K4Na2PBi [P-6m2]
functional: PET-OMat-S (machine-learned potential)
bulk modulus: 14 GPa